Task: estimate the ωB97M-V with measured sublimation enthalpies result for the reaction Rh(acac)3(g) + 69/2 H2O2(g) → Rh(s) + 15 CO2(g) + 45 H2O(g) (acac: acetylacetonate) (remark: this method missed its lab check).
Answer: reaction enthalpy at 298 K -112.61 eV

Task: estimate the ωB97M-V//r2SCAN+rVV10 result for the etch step Br2(g) → Br (on 1 Hf and 1 O) + Br (on 2 Hf) (Br2 breaking its Br-Br bond) on m-HfO₂(001), clean surface (1.06 nm² cell) (remark: not checked against measurements; a higher saddle may lie on the way; the saddle covers only a later part of the step; the saddle covers only part of the step; the surface is metastable, as it has a lower form).
Answer: reverse barrier 0.47 eV

Q: What does binary-encounter-Bethe (BEB) theory on Hartree-Fock orbitals with an ωB97M-V threshold give for gaseous CuCl(CO) (name: carbonylchlorocopper) (remark: not checked against measurements; Hartree-Fock's electronic state may differ from DFT's)?
A: The peak total electron-impact ionization cross section is 8.62 Å² and the electron energy at the peak of the ionization cross section is 89 eV.

Task: estimate the PBEsol with spin–orbit coupling + Landauer transport result for the asymmetric 52.2° grain boundary (5 -11 3)/(-5 -9 7) (Σ31) in CsCl-type IrAl (remark: the same calculation in r2SCAN missed its lab check on pure metals' clean boundaries; may depend on the cell's size; a form of nearly equal energy has another resistance; may not be converged).
Answer: specific resistance 9.57 fΩ m², mean electron reflection probability (incident from the (5 -11 3) grain) 74.7 %, mean electron reflection probability (incident from the (-5 -9 7) grain) 74.3 % and Landauer conductance per area 0.07790 ×10¹⁵ S/m²

Q: What does LDA on r2SCAN+rVV10 geometries give for the (010) 180° DW in polar Pca21-phase Hf₀.₉₅₈Si₀.₀₄₂O₂ (with the tetragonal pattern kept and the polar layers in register, one random arrangement of 216 sites) (remark: not checked against measurements; the walls aren't all flat)?
A: The wall energy is 180 mJ/m² and the mean barrier for the wall to move one step, held flat (with oxygen staying in its cation tetrahedron) is 117 mJ/m².

Q: What does PBE0-D3(BJ)//ωB97X-D3(BJ) give for the gas-phase dissociation RhCp(CO)(NCMe) → RhCp(NCMe) + CO (NCMe: acetonitrile) (remark: not checked against measurements)?
A: The bond dissociation energy at 0 K is 2.27 eV.

Task: estimate the HSE06 on r2SCAN+rVV10 geometries result for indium-doped AlN, hexagonal BN-like polymorph with planarity enforced, 16.7% cation-site doping (clamped to the wurtzite phase's (0001) plane at 0% biaxial strain, one quasi-random Al40In8N48 cell) (remark: not checked against measurements).
Answer: highest filled level relative to the wurtzite film's (aligned at the anions) 1.10 eV and lowest empty level relative to the wurtzite film's (aligned at the anions) 0.57 eV

Task: estimate the r2SCAN-D4//ωB97X-D3(BJ) result for the gas-phase dissociative ionization e⁻ + C5Me5 → C10H14⁺ (SMILES C=C1C(C)=C(C)C(C)=C1C) + H + 2 e⁻ (parent molecule: pentamethylcyclopentadienyl radical) (remark: not checked against measurements).
Answer: thermochemical threshold energy at 0 K 9.11 eV

Q: What does transition-state theory on ωB97M-V//r2SCAN+rVV10 give for MoO2Cl2 adsorbed on a full inhibitor layer of (dimethylamino)trimethylsilane (bound by SiMe3(NMe2) + H* → SiC3H9* + C2H7N; 3.0 per nm²), less one molecule per cell, on hydroxylated monoclinic ZrO2(-111), with 4.5 bridging OH per nm² (1.33 nm² cell, gas at 10 Pa) (remark: not checked against measurements; with estimated vibrations)?
A: The log10 of the equilibrium fractional coverage by the intact molecule, ignoring reactions (400 °C) is -0.6.

Task: estimate the scalar-relativistic LDA result for an isolated Mn⁰–As⁰ atom pair (lowest electronic state found, relative to the separate atoms) (remark: not checked against measurements).
Answer: interaction energy (2 Å apart) -2.626 eV and interaction energy (2.2 Å apart) -2.810 eV

Q: What does TASK on r2SCAN geometries give for the inclusion of four cubically stacked layers on (0001) in InP (space group P63mc) (both faces together, repeated every 55 Å) (remark: not checked against measurements; a shift away from the gap comes only from the repetition)?
A: The computed band gap narrowing is 0.037 eV, the valence band edge relative to the perfect crystal's is -0.003 eV and the conduction band edge relative to the perfect crystal's is -0.040 eV.

Q: What does ωB97M-V//ωB97X-D3(BJ) give for the gas-phase dissociation GaMe2(dmae)⁺ → GaMe(dmae)⁺ + CH3 (dmae: 2-dimethylaminoethoxo) (remark: not checked against measurements)?
A: The dissociation energy at 0 K is 0.44 eV.

Task: estimate the PBEsol result for tetragonal HfO₂:Ce (P42/nmc, Ce at 6.25% of cations) (clamped to the polar phase's (001) plane at -1% biaxial strain, in its own lowest orientation, one quasi-random Hf30Ce2O64 cell) (remark: not checked against measurements).
Answer: shortest edge of the pseudocubic cell 4.995 Å, middle edge of the pseudocubic cell 5.089 Å and longest edge of the pseudocubic cell 5.195 Å

Q: What does ωB97X-D3(BJ) give for gaseous SiCl(SH)⁺ (doublet, cation of: chloro(sulfanyl)silicon)?
A: The Hirshfeld charge on the Si atom is 0.61 e, the Hirshfeld charge on the Cl atom is 0.12 e, the Hirshfeld charge on the sulfanyl ligand is 0.27 e, the Hirshfeld spin population on the Si atom is 0.67, the Hirshfeld spin population on the Cl atom is 0.14 and the Hirshfeld spin population on the sulfanyl ligand is 0.20.

Q: What does r2SCAN-D4//ωB97X-D3(BJ) give for CdF → Cd + F (gas phase) (remark: not checked against measurements)?
A: The bond dissociation energy at 0 K is 2.73 eV.

Task: estimate the r2SCAN result for a Ga atom (neighbours O at 1.81, 1.87 and 1.88 Å; H at 1.62 Å; nearest metal Zn at 2.83 Å; 1.62 Å from the defect) at an O vacancy holding one H (charge 0; as H on metal; the missing O was bonded to 2 In and 1 Ga; nearest metals Ga at 1.7 Å, In at 2.3 Å, In at 3.3 Å, Ga at 3.5 Å and Zn at 3.7 Å) in amorphous InGaZnO4 (cooled at 270 K/ps) (remark: a learned potential made the glass; this form is never the stable one in HSE06).
Answer: net s spin on the atom (in its PAW sphere) 0.003 electrons, net p spin on the atom (in its PAW sphere) 0.004 electrons and net d spin on the atom (in its PAW sphere) 0.001 electrons

Task: estimate the harmonic transition-state theory on optB88-vdW//rev-vdW-DF2 result for *CH₃OH → *CH₃O + *H over Ir(111) (remark: the same calculation in rev-vdW-DF2 missed its lab check on barriers).
Answer: log10 of the forward rate constant in s⁻¹ (200 °C) 6.6, log10 of the forward rate constant in s⁻¹ (300 °C) 7.6, log10 of the forward rate constant in s⁻¹ (400 °C) 8.3, log10 of the backward rate constant in s⁻¹ (300 °C, per site at unit coverages) 8.3 and log10 of the reaction probability per collision from the gas (300 °C) -2.9

Q: What does r2SCAN on r2SCAN+rVV10 geometries give for silicon substituted on the hafnium site at the 180° domain wall on (010) in ferroelectric Pca2_1 HfO₂ (with the tetragonal pattern reversed and the polar layers in register, which is locally Pbca, at +1% biaxial strain across the polar axis, charge 0, defect at (0, 0, 0) of the non-polar parent's cell, one defect per 53 Å² of wall) (remark: not checked against measurements)?
A: The binding energy to the wall (positive if they attract) is -0.005 eV and the size of its energy difference between the two domains is 0.000 eV.

Q: What does r2SCAN give for a Zn atom (bonded to 4 O; 3.42 Å from the defect) at an O vacancy (charge +2; the missing O was bonded to 4 Zn; nearest metals Zn at 2.2 Å, Zn at 2.6 Å, Zn at 3.0 Å, Ga at 3.1 Å and Zn at 3.2 Å) in a-GaZnO (Ga:Zn = 1:2) (remark: not checked against measurements; a learned potential made the glass; without the cell's charged background, about 0.2 eV higher per unit of positive charge; with the core hole its sign may differ)?
A: The initial-state Zn 1s binding-energy shift (relative to its element's mean in the defect-free film) is -0.10 eV and the initial-state Zn 1s binding-energy shift (relative to the same atom without the defect) is -0.05 eV.

Q: What does LAK on r2SCAN geometries give for an O atom (bonded to 3 In and 1 Zn at 1.99 to 2.27 Å) in amorphous 5:1:3 indium-gallium-zinc oxide (defect-free, quenched sample 1) (remark: such values missed their lab check; a learned potential made the glass)?
A: The quadrupole coupling C_Q of ¹⁷O is -2.23 MHz.

Task: estimate the HSE06 result for an Au substitutional in diamond (C) (in its lowest form at each charge) (remark: the spin is unsure).
Answer: transition level above valence band (+1/0) 1.70 eV, pressure coefficient of the transition level's height above the valence band (+1/0) 3 meV/GPa and pressure coefficient of the transition level's depth below the conduction band (+1/0) 2 meV/GPa

Q: What does CCSD(T)//ωB97X-D3(BJ) give for the homogeneous gas reaction NbCl₅ + SiH₃ → NbCl₄ + SiH₃Cl (abstraction route) (remark: the same calculation in ωB97M-V missed its lab check on transition metals' reaction enthalpies)?
A: The reaction enthalpy at 298 K is -172.9 kJ/mol.

Task: estimate the ωB97X-D3(BJ) result for gaseous SeCl(OMe)⁺ (doublet, cation of: chloro(methoxo)selenium).
Answer: zero-point energy 1.191 eV, lowest harmonic wavenumber 85 cm-1 and highest harmonic wavenumber 3223 cm-1

Task: estimate the transition-state theory on HSE06-D3(BJ)//r2SCAN+rVV10 result for the etch step *AlF3 + *O + HF(g) + H2O(g) → *AlF3-F + *O-H + H2O(g) (HF splitting its H-F bond over AlF3 and O, with H2O as the proton's relay) on fluorinated α-Al2O3(0001), with 15.3 bridging F per nm² (1.37 nm² cell) (remark: not checked against measurements; a lower path may exist; a surface atom is also pulled from its site).
Answer: log10 of the rate constant of crossing the barrier in s⁻¹ (from the adsorbed state, 25 °C) -44.6, log10 of the rate constant of crossing the barrier in s⁻¹ (from the adsorbed state, 250 °C) -21.1 and log10 of the rate constant of crossing the barrier in s⁻¹ (from the adsorbed state, 600 °C) -8.7

Q: What does B3LYP-D4/C-PCM give for the first transition state in the aqueous cleavage of the Si-C bond of Si(OH)3-CH=CH2 (a cluster model of a low-k film, as made or after a plasma) by HF2⁻ (3 further explicit waters, etchant at 1 mol/L, associative path; at this point: Si-F forms)?
A: The Si-C distance (bond to the leaving group) is 1.853 Å, the magnitude of the imaginary frequency is 158 cm-1, the Si-F distance (forming bond) is 2.238 Å and the angle between the forming bond and the bond to the leaving group is 82 degrees.

Task: estimate the RPBE//r2SCAN+rVV10 result for the etch step (*N)2(*NH)Si(NH2) + H2O(g) → (*N)2Si(NH2)(OH)···*NH2 (H2O adding across the Si-N back bond (to *NH)) on β-Si₃N₄(0001) terminated with 6.0 NH₂/nm² and 6.0 NH/nm² (1.50 nm² cell) (remark: not checked against measurements).
Answer: adsorption energy before reaction (negative if bound) -0.13 eV and reaction energy (from the separated reactants to the product) 1.69 eV

Q: What does r2SCAN give for a Si dangling bond (backed by three N) near the interface of SiO2 on Si3N4 (2.0 Å into the amorphous Si3N4 from interface 1, total charge 0, reaction: Si-H → bare Si + H on a nearby anion) (remark: one path at one site in one model; the products have a lower arrangement; not checked against measurements)?
A: The reverse barrier is 1.35 eV and the reaction energy (final less initial state) is 1.97 eV.

Task: estimate the rev-vdW-DF2 result for substitutional In on one Si site 1.4 Å below the Si-terminated NiSi₂(111) surface (remark: this method missed its lab check on pure metals; metastable, as the impurity lies lower away from the site).
Answer: substitution energy (In taken from gaseous InH3 minus 3/2 H2, Si returned to solid Si) -0.87 eV and segregation energy (from the like site 4.6 Å deep, negative if this site is favored) 0.37 eV

Q: What does ωB97M-V/SMD//B3LYP-D4 with 12 explicit outer waters and a learned potential's vibrations give for the aqueous conversion of [In(C2HO4)(H2O)6]²⁺ (capped trigonal prismatic, singlet, ligand bound by 1 carboxyl O, protonated at carboxyl O) to [In(C2HO4)(H2O)5]²⁺ (octahedral, singlet, ligand bound by 1 carboxyl O, protonated at carboxyl O) (balanced by liquid water; ligand, in any protonation state: oxalate) (remark: not checked against measurements; unsure by about 10 kJ/mol)?
A: The standard Gibbs energy change at 25 °C is 2.0 kJ/mol.

Q: What does RPBE on rescaled r2SCAN geometries give for a substrate-free layer, 0.86 nm thick, parallel to the (0001) plane of Os (space group P6₃/mmc) (4 atomic layers)?
A: The density of states at the Fermi level is 0.786 states/(eV atom).

Q: What does ωB97X-D3(BJ) give for gaseous Ti(NMe2)2(OH)⁺ (singlet, cation of: bis(dimethylamido)(hydroxo)titanium)?
A: The zero-point energy is 4.874 eV.

Task: estimate the r2SCAN on PBEsol geometries result for ZrAl (amorphous) (melt-quenched) (remark: a learned potential made the glass).
Answer: rough share of the projected density of states at the Fermi level (on Zr) 92 % and rough share of the projected density of states at the Fermi level (on Al) 8 %